compound; system; theory; remark; average formation energy per adsorbate at a coverage of 2.7 nm⁻², relative to gas-phase H₂O and H₂ [eV]
OH-covered Al-terminated θ-CuAl₂(001); slab area 1.46 × 10⁻¹⁴ cm² per cell; r²SCAN+rVV10//rev-vdW-DF2; "not checked against measurements; lies above a mixture of thinner and denser layers in rev-vdW-DF2"; -1.71